First-principles data

| compound | symmetry | system | theory | result |
|---|---|---|---|---|
| orthorhombic Ti2TaNi2PdGe3 | Amm2, orthorhombic | - | PBEsol | density of states within about 0.4 eV of the Fermi level 0.632 states/eV per atom; energy of mixing from Ti2TaPd3Ge3 and Ti2TaNi3Ge3 in the Amm2 structure 3.16 meV/atom |
| tetragonal LaScSb | I4/mmm, tetragonal | neutral Sc antisite on the La site, 30-atom simulation cell | PBEsol | density of states within about 0.4 eV of the Fermi level 1.363 states/eV per atom |